Simulation summary

hcp elemental ruthenium, -1.5% uniaxial strain along [11-20] by HSE -> calculated band gap E$_{g}$ 0.00 eV [lab value: unstrained Ru (hexagonal, P63/mmc): band gap 0 eV (a metal, no gap)]